First-principles data

1. PdGa₆(110) surface (Cmcm, No. 63): RPBE (remark: relaxed again to an a axis 12% longer than its try's) adsorption energy of H by RPBE 0.33 eV
2. PdSe(210) surface (P4₂/m, No. 84): RPBE adsorption energy of H by RPBE 0.03 eV
3. Sr3Hg2Sn3 (Cmcm), (010) surface: RPBE adsorption energy of H by RPBE 0.04 eV
4. Cs4Au3 (I-43d), (211) surface: RPBE (remark: relaxed again to an a axis 8% longer than its try's) adsorption energy of H by RPBE 0.23 eV
5. ErPt(210) surface (Pnma, No. 62): RPBE adsorption energy of H by RPBE -0.33 eV, adsorption energy of S by RPBE -1.81 eV, adsorption energy of H less that of S by RPBE 1.48 eV
6. Zr₂NiP₂(101̄4) surface (P6₃/mmc, No. 194): RPBE adsorption energy of H by RPBE -0.95 eV
7. Lu₃Hg₅Tl(101̄0) surface (P6₃/mcm, No. 193): RPBE (remark: relaxed again to a volume 8% larger than its try's) adsorption energy of H by RPBE -0.45 eV
8. CoRu₂B₂(201) surface (P4/mbm, No. 127): RPBE adsorption energy of H by RPBE -0.42 eV, adsorption energy of S by RPBE -1.58 eV, adsorption energy of H less that of S by RPBE 1.17 eV
9. SrAg₄In₈(100) surface (I4/mmm, No. 139), slab: large: RPBE (remark: relaxed again to a volume 9% larger than its try's) adsorption energy of H by RPBE 0.20 eV, adsorption energy of CO by RPBE -0.30 eV, adsorption energy of H less that of CO by RPBE 0.50 eV
10. Rh3Ge2Si (P1): RPBE (remark: +0.15 eV on another face) adsorption energy of H by RPBE -0.10 eV
11. full-Heusler Co₂MnAl(110) surface, slab: large: RPBE adsorption energy of H by RPBE -0.78 eV, adsorption energy of S by RPBE -2.408 eV, adsorption energy of H less that of S by RPBE 1.63 eV
12. Ti5Cu3 (P4/mmm), (001) surface: RPBE adsorption energy of H by RPBE -0.57 eV
13. Pd₈Ga₂P(201) surface (C2/m, No. 12): RPBE adsorption energy of H by RPBE -0.12 eV, adsorption energy of OH by RPBE 0.48 eV, adsorption energy of H less that of OH by RPBE -0.60 eV
14. Ti2Mn4Al3 (P-3m1), (02-23) surface: RPBE adsorption energy of H by RPBE -0.556 eV
15. β-V₂O(PO₄) (I4₁/amd, No. 141), (001)-oriented surface: RPBE adsorption energy of H by RPBE -0.29 eV
16. Pd7Ga3 (C2/m): RPBE adsorption energy of H by RPBE -0.32 eV